DFT results

Calculations on a rhombohedral MgScS2(11-20) slab (R-3m) (3.6 Å thick) with r2SCAN+rVV10 yield a work function Φ of 2.79 eV.
Calculations on a tetragonal Ta2W(001) slab (I4/mmm) (14.6 Å thick) with PBEsol yield a work function Φ of 4.09 eV.
With r²SCAN, we obtain for a tetragonal AgCu2Al4(100) slab (I4mm) (6.9 Å thick) (remark: doubtful: the cell's symmetry or starting geometry may have kept it from a lower structure) a work function Φ of 4.06 eV.
Calculations on a trigonal SrAu2Ga2Sn(11-20) slab (P-3m1) (9.0 Å thick) with HSE06 yield a work function Φ of 3.76 eV.
Calculations on a film, in (110) orientation, of Sc5NiAg4 (with a thickness of about 9 Å, orientation given in the ordered crystal's own axes) with HSE06 (remark: doubtful: this k-mesh is coarse for a metal) yield a work function Φ of 3.48 eV.
Calculations on a cubic Li2PtAl(110) slab (F-43m) (10.6 Å thick) with HSE06 yield a work function Φ of 3.79 eV.
With PBEsol, we obtain for a tetragonal UIrSi3(100) slab (I4mm) (6.2 Å thick) a work function Φ of 4.25 eV.
Calculations on a tetragonal LaTiGe(100) slab (P4/nmm) (10.3 Å thick) with HSE12s (remark: doubtful) yield a work function Φ of 3.13 eV.